PET-OMat-S+D3(BJ) (machine-learned potential) run on hexagonal InGaS2 [P-6m2, #187], +0.75% biaxial strain in the (0001) plane finished: mean atomic volume = 24.1 Å3/atom
PBE run on rhombohedral AgBiO2 [R-3m, #166], +1.5% biaxial strain in the (0001) plane finished: mean atomic volume = 19.3 Å3/atom
LDA run on monoclinic Zr2Ni2Ge3Si [Pm, #6] finished: mean atomic volume = 14.9 Å3/atom
PBE run on rhombohedral CdBe4S4Te [R3m, #160] finished: mean atomic volume = 18.2 Å3/atom
r2SCAN+rVV10 run on AlB5P6 [Amm2], at 1.5 GPa finished: mean atomic volume = 16.5 Å3/atom
CHGNet 0.3.0 (machine-learned potential) run on trigonal GaAl5P3As3 [P3m1, #156], at 1 GPa finished: mean atomic volume = 21.7 Å3/atom
PBE+D3(BJ) run on monoclinic NbWS4 [Cm, #8] finished: mean atomic volume = 17.8 Å3/atom
PBE+U run on hexagonal Ba3Cr2SnO9 [P63mc, #186] finished: mean atomic volume = 13.8 Å3/atom
MACE-MPA-0 (machine-learned potential) run on CdZnTe2 [P-4m2] finished: mean atomic volume = 33.2 Å3/atom
PET-OMat-S (machine-learned potential) run on tetragonal Sr2RuFeO6 [P4/mmm, #123] finished: mean atomic volume = 12.4 Å3/atom
PBE+D3(BJ) run on orthorhombic B6N5P [Amm2, #38] finished: mean atomic volume = 10.0 Å3/atom
PBEsol run on CuAu-ordered GaAlN2 finished: mean atomic volume = 10.9 Å3/atom